DFT results

3C-SiC (F-43m), Pt on C's site, charge +1, 1 unpaired electron, no free-carrier scattering / PBEsol (partly with r²SCAN force constants) + T-matrix and Boltzmann transport (remark: the same calculation in r2SCAN missed its lab check on dopants that give free carriers; the defect's scattering is probably a little low; leaves out scattering by the defect's spin or reorientation; from a small supercell, whose images affect the defect strongly; rough, as it relaxed to another structure than r2SCAN's; that move may be an artifact of one k-point; rough, as its distortion may be an artifact of one k-point) / lattice thermal conductivity (LTC) with 1 × 10^17 defects/cm^3 at room temperature 480 W m-1 K-1 / κph (T = 300 K, n_def = 1 × 10¹⁸ cm⁻³) 458 W m-1 K-1 / phononic thermal conductivity at room temperature with 1 × 10¹⁹ defects per cubic centimetre 352 W m-1 K-1 / kph (300 K, defect conc. 1e20 cm⁻³) 143 W m-1 K-1